LDA run on CrNb3Hf3N7 (space group Cm, No. 8), +1.5% isotropic strain within the (010) plane finished: cell parameter a = 10.39 Å, lattice constant b = 3.083 Å, c = 9.395 Å, density = 10.68 g/cm3, average nearest-neighbor distance ⟨d_NN⟩ = 2.121 Å, shortest center-to-vertex distance in the Cr coordination polyhedron = 1.978 Å
LDA run on zinc blende GaSb finished: cell parameter a = 6.044 Å, density = 5.760 g/cm3, average nearest-neighbor distance ⟨d_NN⟩ = 2.617 Å, shortest center-to-vertex distance in the Sb coordination polyhedron = 2.617 Å, distance from Sb to its farthest first-shell neighbor = 2.617 Å; vs experiment: a = 6.094 Å (cubic, 298 K), density = 5.6137 g/cm³ (single crystal, 298 K)
PBE run on BaSrZr2O6 (space group P4/mmm), +0.75% biaxial strain in the (001) plane finished: cell parameter a = 4.237 Å, c = 8.379 Å, density = 5.558 g/cm3, average nearest-neighbor distance ⟨d_NN⟩ = 2.273 Å, shortest center-to-vertex distance in the Sr coordination polyhedron = 2.940 Å, distance from Sr to its farthest first-shell neighbor = 2.996 Å
PBE run on PtCoGeSi (space group Pm, No. 6), +1.5% isotropic strain within the (001) plane finished: cell parameter a = 5.447 Å, lattice constant b = 3.581 Å, c = 5.974 Å, density = 10.11 g/cm3, average nearest-neighbor distance ⟨d_NN⟩ = 2.392 Å, shortest center-to-vertex distance in the Ge coordination polyhedron = 2.392 Å
r2SCAN run on Al2LuLaO6 (space group R32, No. 155), -2.4% isotropic strain within the (0001) plane finished: cell parameter a = 5.176 Å, c = 13.02 Å, density = 7.652 g/cm3, average nearest-neighbor distance ⟨d_NN⟩ = 1.953 Å, shortest center-to-vertex distance in the O coordination polyhedron = 1.859 Å, distance from O to its farthest first-shell neighbor = 1.884 Å
PBE run on Zn4CuMn3 (space group Im-3m, No. 229), -2% isotropic strain within the (111) plane finished: cell parameter a = 5.941 Å, density = 7.763 g/cm3, average nearest-neighbor distance ⟨d_NN⟩ = 2.557 Å, shortest center-to-vertex distance in the Zn coordination polyhedron = 2.557 Å, distance from Zn to its farthest first-shell neighbor = 2.617 Å
PBEsol run on PtPd3Ge2Si2 (space group Pm, No. 6) finished: cell parameter a = 5.670 Å, lattice constant b = 3.531 Å, c = 6.099 Å, density = 9.734 g/cm3, average nearest-neighbor distance ⟨d_NN⟩ = 2.461 Å, conventional unit cell angle β = 90.01 degrees
PBE+D3(BJ) run on ordered Hf0.5Zr0.5Cl4 (space group P-1, No. 2) finished: cell parameter a = 6.317 Å, lattice constant b = 7.397 Å, c = 11.97 Å, density = 3.351 g/cm3, average nearest-neighbor distance ⟨d_NN⟩ = 2.386 Å, shortest center-to-vertex distance in the Cl coordination polyhedron = 2.309 Å
PBEsol run on TaZrHf2O8 (space group Amm2, No. 38), -1.5% uniaxial strain parallel to [010] finished: cell parameter a = 3.596 Å, lattice constant b = 7.029 Å, c = 10.24 Å, density = 9.717 g/cm3, average nearest-neighbor distance ⟨d_NN⟩ = 2.051 Å, shortest center-to-vertex distance in the Zr coordination polyhedron = 2.073 Å
PBEsol run on TaScO4 (space group P21, No. 4), +4.5% isotropic strain within the (100) plane finished: cell parameter a = 4.850 Å, lattice constant b = 5.287 Å, c = 5.436 Å, density = 7.011 g/cm3, average nearest-neighbor distance ⟨d_NN⟩ = 2.025 Å, shortest center-to-vertex distance in the Ta coordination polyhedron = 1.957 Å
PBE run on zircon-type YAsO4 (space group I41/amd, No. 141) finished: cell parameter a = 7.150 Å, c = 6.360 Å, density = 4.654 g/cm3, average nearest-neighbor distance ⟨d_NN⟩ = 1.820 Å, shortest center-to-vertex distance in the Y coordination polyhedron = 2.324 Å, distance from Y to its farthest first-shell neighbor = 2.427 Å; vs experiment: a = 7.039, c = 6.272 Å (chernovite, single crystal), density = 4.87 g/cm³ (chernovite)
PBE+D3(BJ) run on ordered W0.5Mo0.5O2 (space group Cm, No. 8), P = 4.5 GPa finished: cell parameter a = 9.627 Å, lattice constant b = 2.810 Å, c = 4.868 Å, density = 8.796 g/cm3, average nearest-neighbor distance ⟨d_NN⟩ = 2.029 Å, shortest center-to-vertex distance in the Mo coordination polyhedron = 2.037 Å